Simulation summary

We ran rev-vdW-DF2 on Al(acac) adsorbed on Mo(321) (acac: acetylacetonate) (remark: this method missed its lab check) and found that its formation energy relative to Al(s), CH4(g), H2O(g) and H2(g) is 0.77 eV.

We ran optB86b-vdW on r²SCAN geometries on a neutral W vacancy (V_W) in W (tungsten) (space group No. 229) (remark: not checked against measurements) and found that its formation energy is 3.27 eV.